{"formula": "Li₄Mg₂Mn₂Sc₃AlO₁₂", "sg": "C2, No. 5", "xc": "r2SCAN+U", "bulk modulus B0 [GPa]": 144}